Calculated properties

[one-shot HSE06 on r2SCAN+rVV10 orbitals and geometries] freestanding (111)-oriented Hf0.5Zr0.5O2 thin film 5 cation layers thick, cut from the ferroelectric orthorhombic Pca2_1 phase, polar axis c, Hf and Zr in alternate planes, at -1.5% biaxial strain, with 1 × (OH⁻ added on the positive face and H⁺ added on the negative face) per 44 Å² cell (remark: not checked against measurements; sensitive to the arrangement of H): IE shift vs. bare film (from bulk E_v, avg. of both faces) = -0.64 eV
[HSE06 on r2SCAN+rVV10 geometries] unsupported 6-cation-layer HfO2 (110) slab cleaved from the tetragonal P42/nmc phase, indexed on a 3.6 × 3.6 × 5.2 Å cell, with 2 H2O taken up on each face per 26 Å² cell (remark: not checked against measurements; it may have no barrier to the lower form; the bare film was held to its symmetry; sensitive to the arrangement of H; only metastable): IE shift vs. bare film (from bulk E_v, avg. of both faces) = -2.39 eV
[one-shot HSE06 on r2SCAN+rVV10 orbitals and geometries] a free-standing (-111) film of 5 cation layers cut from monoclinic (P21/c) ZrO2, with 3 HCl taken up on each face per 44 Å² cell (remark: not checked against measurements; sensitive to the arrangement of H): IE shift vs. bare film (from bulk E_v, avg. of both faces) = 1.61 eV